HSE06 predicts that trigonal Sr3Bi2(11-20) surface (No. 164) (5.6 Å thick) has an electron affinity χ of 2.71 eV. HSE12 gives rhombohedral MgSnF6(11-20) surface (No. 148) (13.3 Å thick) an electron affinity χ of 3.83 eV.